Computed values

BaGa4C5 (Pm) was studied in r2SCAN+rVV10, where its enthalpy of formation equals -0.22 eV atom⁻¹.
Within r2SCAN meta-GGA, CsV2As2 (#139) is found to have a maximum magnetic moment on an individual atom of 1.37 μB, a net magnetization of 0.00 T, a modulus of the electron spin polarization P(EF) of 0.00 % and an energy gain of the FM state over the most stable alternative spin configuration of -69 meV per magnetic atom.
Within r2SCAN meta-GGA, Ti2GeWN6 (#14) is found to have a cell volume per atom of 12.1 A^3/atom.
Within r2SCAN meta-GGA, K3RhO2 (#62) is found to have a mass per unit volume of 3.14 g/cc, an energy relative to the most stable decomposition products of -14 meV/atom and a cohesive energy of 3.38 eV atom⁻¹.
YCo4Si (#65) was studied in r2SCAN meta-GGA, where its cell volume per atom equals 13.9 A^3/atom.
Mg2V3S5 (#12) was studied in r2SCAN meta-GGA, where its frequency of the lowest Γ-point optical mode equals 87 cm⁻¹.
Ba2MnAlN3 (#2) was studied in r2SCAN meta-GGA, where its mass per unit volume equals 5.61 g/cc, its energy relative to the most stable decomposition products equals 103 meV/atom and its cohesive energy equals 4.52 eV atom⁻¹.
Within r2SCAN meta-GGA, Rh4O3 (P-4m2) is found to have a cell volume per atom of 11.6 A^3/atom.
The (201) face of LiFe2O2(BO3) (#55) was studied in r2SCAN+U, where its E_surf equals 0.81 J/m^2.
AlO(NO3) (#176) was studied in r2SCAN meta-GGA, where its enthalpy of formation equals -1.42 eV atom⁻¹.
Sr3Y2Sb4 (C2/c) was studied in r2SCAN meta-GGA, where its mass per unit volume equals 5.25 g/cc, its energy relative to the most stable decomposition products equals -2 meV/atom and its cohesive energy equals 3.97 eV atom⁻¹.
Within r2SCAN meta-GGA, the (100) V3O4 surface (#214) is found to have an E_surf of 1.15 J/m^2.
Within r2SCAN meta-GGA, Sr3WP4 (#160) is found to have a cell volume per atom of 27.3 A^3/atom.
ZrNiAs2 (I-42d) was studied in r2SCAN meta-GGA, where its mass per unit volume equals 7.18 g/cc, its energy relative to the most stable decomposition products equals 303 meV/atom, its cohesive energy equals 4.55 eV atom⁻¹ and its electronic density of states at the Fermi level N(EF) equals 0.57 per eV per atom.
Within RPBE, Bi2SnO6 (#149) (compare: mixture) is found to have a volume calculated with the RPBE functional of 15.29 A^3/atom and a formation energy computed using the RPBE functional of -1.028 eV atom⁻¹.
Within r2SCANh, ZnInPTe (#31) is found to have a cell volume per atom of 26.9 A^3/atom.
the (001) Hf4CrNi3As4 surface (#6) was studied in r2SCAN meta-GGA, where its E_surf equals 1.62 J/m^2.
Within r2SCAN+rVV10, antimony trifluoride (#160) is found to have a net magnetization of 0.00 μ_B/atom.
InAl2GeO6 (R-3) was studied in r2SCAN+U, where its enthalpy of formation equals -2.55 eV atom⁻¹.
the (111) K2MgSiO4 surface (#20) was studied in r2SCAN meta-GGA (remark: may be polar), where its E_surf equals 0.82 J/m^2.
Within r2SCAN meta-GGA, MgGa2TiO6 (#13) is found to have a cell volume per atom of 10.4 A^3/atom.
TiW3N4 (#5) was studied in r2SCAN meta-GGA, where its net magnetization equals 0.00 μ_B/atom.
CrTeI (#156) was studied in r2SCAN+rVV10, where its cell volume per atom equals 29.5 A^3/atom.
Ba2CuInS4 (#14) was studied in r2SCAN meta-GGA, where its cell volume per atom equals 25.8 A^3/atom.